Computed values

Formula & Symmetry & Case & Functional & Remark & Result \\
\hline
SrMnF6 & R-3 & (0001) surface, ending in half a plane of Sr over 3 F & r2SCAN+U & - & surface energy 0.48 J m⁻² \\
La2SiO4Se & Pbcm & O vacancy, site 8e at 0.23 0.58 0.03 & r2SCAN with HSE06 band edges & - & zero-phonon line for electron capture in charge state +2 2.63 eV; Franck–Condon shift for electron capture at charge +2 1.64 eV; mean phonon energy ħω for electron capture at q = +2 20 meV; lower-bound Huang-Rhys factor for capture of an electron by the defect with charge +2 81.8; configuration-coordinate crossing-point barrier for electron capture by the +2 charge state 0.15 eV; PL band maximum ħω_max for radiative capture of a CBM electron in charge state +2 1.00 eV \\
α-quartz GeO2 & P3121 & Hf on Ge's site & HSE & - & defect magnetic moment μ in the q = +1 state 1 μ_B; defect magnetic moment μ in the q = 0 state 0 μ_B \\
rhombohedral Mg$_3$IrO$_6$ & R$\bar{3}$ & single Ir ↔ Mg site swap, charge: 0 & r²SCAN & - & defect formation energy E$_{form}$ of a closely spaced antisite pair 3.71 eV \\
chalcopyrite MgSnSb$_2$ & - & magnesium vacancy & HSE & further charges may be stable & (0/−2) transition level above the valence band 0.45 eV; (0/−2) transition level below the conduction band 0.57 eV \\
AgBi2InS5 & Cmc21 & N on S's site, site 4a at 0 0.15 0.92 & r2SCAN with HSE06 band edges & further charges may be stable & (+1/−1) transition level above the valence band 0.42 eV; (+1/−1) transition level below the conduction band 1.44 eV \\
monoclinic C$_6$H$_3$Cl$_2$OTl & P2$_1$/c & carbon vacancy, site 4e at 0.46 0.19 0.6 & r2SCAN+rVV10 with HSE06 band edges & further charges may be stable & (+1/0) donor level above the valence band 0.43 eV; (+1/0) donor level below the conduction band 3.35 eV \\
Cu$_2$HgSiSe$_{1.5}$S$_{2.5}$ & Pmn2$_1$ & configurationally random alloy & r²SCAN & - & heat of mixing 5.4 meV/atom; interaction parameter Ω 0.046 eV per shared site; volumetric mass density 5.64 g cm⁻³; V/V$_{Vegard}$ − 1 0.0 % \\
TiV15O24 & P1 & (011) surface, ending in 4 O over 4 V, 4 O, 4 V, 4 O, 4 O and TiV3 & r²SCAN & - & workfunction 3.88 eV \\
anatase TiO2 & I41/amd & O vacancy, in the growth that favours it most & r2SCAN with HSE06 band edges & further charges may be stable & ΔH$_f$ (E$_F$ = E$_{VBM}$ + E$_g$/2) -2.17 eV \\
AlN & - & germanium-zirconium pair (Ge$_{Al}$–Zr$_{Al}$) & HSE & - & (+2/0) transition level above the valence band 3.89 eV; (+2/0) transition level below the conduction band 1.71 eV; (0/−1) acceptor level above the valence band 4.49 eV; (0/−1) acceptor level below the conduction band 1.11 eV \\
monoclinic Sr$_2$BiScO$_6$ & P2$_1$/c & scandium-on-bismuth antisite, in the growth that favours it most & r2SCAN with HSE06 band edges & - & ΔH$_f$ (E$_F$ = E$_{VBM}$ + E$_g$/2) 1.03 eV \\